| formula | symmetry | method | calculated density [g/cm3] | crystal binding energy relative to isolated atoms [eV/atom] | N(E_F) [per eV per atom] |
|---|---|---|---|---|---|
| AuIn2Bi | P-3m1 | r²SCAN+rVV10 | 10.07 | 3.10 | 0.361 |